First-principles data

At the PET-OMat-S (machine-learned potential) level, CaYS2 (space group P4/mmm) shows a single-crystal elastic constant C44 of 35.57 GPa, a Poisson's ratio (Hill) of 0.238, a longitudinal sound velocity v_l (polycrystalline) of 6.147 km/s, a transverse wave speed c_T in a polycrystalline solid of 3.605 km/s and a Debye temperature from elastic constants of 425.3 K. At the DFT (PBEsol) level, S substituting for O (site 3 of 5) in barium titanate (BaTiO3) (space group C2221) (1-in-18 replacement) shows a ΔE_sub of 3.42 eV. According to r2SCAN meta-GGA, a (110)-oriented ScAuAgGa surface (space group F-43m) (film thickness 9.2 Å) has a workfunction of 4.00 eV. At the PET-OMat-S (machine-learned potential) level, GdCoSi3 (space group Fmm2) shows a Voigt–Reuss–Hill shear modulus of 63.56 GPa, an isotropic Young's modulus in the Voigt–Reuss–Hill (VRH) scheme of 161.6 GPa, a Poisson's ratio (Hill) of 0.271, a longitudinal sound velocity v_l (polycrystalline) of 5.671 km/s, a transverse wave speed c_T in a polycrystalline solid of 3.178 km/s and a Debye temperature from elastic constants of 419.2 K. According to v2-sregTM, a (001)-oriented Mg3Rh2Zn4 surface (space group C2/m) (film thickness 7.7 Å) has a workfunction of 3.26 eV. According to HSE06 hybrid DFT, the (010) surface of Cu2HgGeS3Se (space group Cm) (11.7 Å film) has an average nearest-neighbor distance of 2.283 Å, a vertical distance between the film's topmost and bottommost nuclei of 11.82 Å and a shortest interatomic distance of 2.136 Å. According to DFT (PBEsol), H substituting for O in nickel aluminate (NiAl2O4) (space group I41/amd) (1-in-16 replacement) has a lattice parameter along the a axis of 5.700 Å, a c lattice constant of 8.089 Å, a ⟨d⟩ from the doped site to its 4 NNs of 1.994 Å and an atomic volume change ΔΩ/Ω_0 of 0.001 %. At the optB86b-vdW level, Ta substituting for vanadium in ZrV4Mo (space group F-43m) (1-in-16 replacement) shows a DOS near E_F (about ±0.4 eV) of 1.275 states/eV per atom. At the r²SCAN+D3(BJ) level, neutral S on the Se site (site 3 of 3) in ZrPtSSe3 (space group Pm) (24 atoms per supercell) shows a mean outward displacement of first-shell atoms from the defect site of -0.018 Å and a maximum host-atom displacement of 0.032 Å. According to DFT (PBEsol), potassium thiogallate (KGaS2) (space group Pna21) has an atomic volume of 25.4 Å³/atom. At the DFT (PBEsol) level, the neutral C interstitial in MnFe6CoB4 (space group Cmm2) (36 atoms per supercell) shows a DOS near E_F (about ±0.4 eV) of 0.896 states/eV per atom, a spin polarization near E_F of -1.64 %, a net magnetic moment of the simulation cell (spin only) of 31.77 μ_B and a maximum spin magnetic moment on a single atom of 1.945 μ_B. According to DFT (PBEsol), a (10-11)-oriented In3Se2 surface (space group R-3m) (film thickness 10.5 Å) has a surface energy γ of 0.50 J m-2. According to MACE-MPA-0 (machine-learned potential), MgZr3N4 (space group I4/mmm) has a K_0 of 209 GPa. According to r²SCAN+rVV10, a (100)-oriented NbW2 surface (space group Cmmm) (film thickness 8.0 Å) has a DOS near E_F (about ±0.2 eV) of 0.847 states/eV per atom. At the r2SCAN meta-GGA level, MgZr6Sn (space group P-6m2) shows a DOS near E_F (about ±0.4 eV) of 0.846 states/eV per atom. At the BLYP level, the (100) surface of LaIr2Ga2 (space group P4/nmm) (4.3 Å film) shows a DOS near E_F (about ±0.2 eV) of 0.477 states/eV per atom. According to r2SCAN meta-GGA, a (11-20)-oriented ZrNbAlC surface (space group P-6m2) (film thickness 4.8 Å) has a workfunction of 3.53 eV. At the EAM (force field) level, Pt4Cu (space group I4/m) shows an atomic volume of 14.1 Å³/atom. At the DFT-LDA level, the (101) surface of Cs2SeF4Cl2 (space group I4/m) (17.4 Å film) shows an electron affinity χ of 3.25 eV. At the r2SCAN meta-GGA level, a (100)-oriented LiMgBN2 surface (space group I-4m2) (film thickness 11.3 Å) shows an IP of 4.96 eV. According to r2SCAN meta-GGA, neutral Mg on the Rh site (site 1 of 2) in MgRh2Ni (space group I-4m2) (pure-element reservoirs, 32-atom supercell) has a ΔE_f of -0.27 eV. At the r2SCAN meta-GGA level, S substituting for Te in Pd3Te4 (space group Fd-3m) (3.12% S-doped) shows a DOS near E_F (about ±0.4 eV) of 0.530 states/eV per atom. According to PET-OMat-S (machine-learned potential), Nb4TaIr11 (space group P4/mmm) (middle impurity pair) has a pair interaction energy (negative = attractive) of -0.116 eV. According to DFT (PBEsol), a (11-20)-oriented BeZnTe2 surface (space group P3m1) (film thickness 10.3 Å) has an IP of 5.25 eV. At the MACE-MPA-0 (machine-learned potential) level, a (010)-oriented ZrRhAs surface (space group Pnma) (film thickness 5.9 Å) shows a surface energy γ of 1.64 J m-2. According to optB86b-vdW, the (001) surface of YS2 (space group P21/c) (15.4 Å film) has an IP of 5.31 eV. At the HSE06 hybrid DFT level, the (10-11) surface of Ti4C (space group R-3m) (5.1 Å film) shows a workfunction of 3.78 eV. At the DFT-LDA level, ZrCu2Si2 (space group I4/mmm) shows a calculated band-gap energy of 0.00 eV. According to DFT (PBEsol), CuAgHgSiSe2Te2 (space group Aem2) has an atomic volume of 26.2 Å³/atom. According to r2SCAN meta-GGA, As substituting for S (site 2 of 2) in Cd3Zn3S2Se4 (space group Cm) (1-in-6 replacement) (remark: doubtful: the moment doesn't fit the electron count, so bands are partly filled on this k-mesh) has a net magnetic moment of the simulation cell (spin only) of 0.846 μ_B and a maximum spin magnetic moment on a single atom of 0.204 μ_B. According to N12, RuCo2Ni (space group P4/mmm) has a DOS near E_F (about ±0.4 eV) of 1.471 states/eV per atom, a spin polarization near E_F of -9.27 % and a maximum spin magnetic moment on a single atom of 1.373 μ_B. According to HSE06+D3(BJ), Hg substituting for Zn in ZnC2O4 (space group P21/c) (1 in 6) (remark: doubtful: it includes the strain energy of another functional's geometry) has a ΔE_sub of 2.88 eV.